DFT results

Within rev-vdW-DF2, AlH(CH3) adsorbed on Al/Ir-terminated IrAl(110) precovered with 15.6 Ir per nm² (1.02 nm² cell) (remark: a bond is so stretched that an adsorbate may be little more than its pieces; an adsorbed state may be short-lived) is found to have a shortest Al–Ir bond length between adsorbate and surface of 2.47 Å, a shortest H–Ir bond length between adsorbate and surface of 1.61 Å, an Al–C bond length in the adsorbate of 1.95 Å and a C–H bond length in the adsorbate of 1.10 Å.